Simulation summary

| Crystal | Symmetry | Functional | Co 3d orbital occupancy per atom | Cobalt 3d band centre (filled states only, Fermi level at zero) [eV] | Ni 3d orbital occupancy per atom | Nickel 3d band centre (filled states only, Fermi level at zero) [eV] |
|---|---|---|---|---|---|---|
| CoNi | Pmmn | DFT (r2SCAN) | 7.7 | -2.93 | 8.8 | -2.54 |